First-principles data

compound  functional  Mn spin moment [μ_B]
Mn5Si3O12 garnet  PBE0  4.39